First-principles data

formula; system; theory; remark; isotropic ¹H hyperfine coupling [MHz]; principal ¹H hyperfine value (smallest in size) [MHz]; principal ¹H hyperfine value (middle in size) [MHz]; principal ¹H hyperfine value (largest in size) [MHz]
amorphous 2:3:1 indium-gallium-zinc oxide; "H atom (neighbours In at 1.94 Å (which has 5 O), In at 2.08 Å (4 O); nearest O at 2.59 and 2.65 Å) at an O vacancy holding one H (charge 0; as H on metal; the missing O was bonded to 3 In; nearest metals In at 2.0 Å, In at 2.1 Å, Ga at 2.4 Å, In at 2.6 Å and Ga at 3.1 Å)"; HSE06 on r²SCAN geometries; "not checked against measurements; a learned potential made the glass; it may ionize in a larger cell; this form is never the stable one in HSE06"; 40; 33.8; 34.8; 51.4